DFT results

Within r²SCAN+rVV10, a Cl atom (bonded to Hf; accepting 2 H bonds from N; one of 4 alike) of intact adsorbed HfCl4 on TiN(111) with a complete NH monolayer at the would-be N positions (θ = 1.08 nm⁻²) (remark: an idealized termination) is found to have an internuclear distance of the chlorine-hafnium bond of 2.46 angstrom, a shortest d(H···A) of the accepted N–H···A hydrogen bonds of 2.26 angstrom and a Δz above the uppermost heavy atom of the adsorbate-free surface of 2.8 angstrom.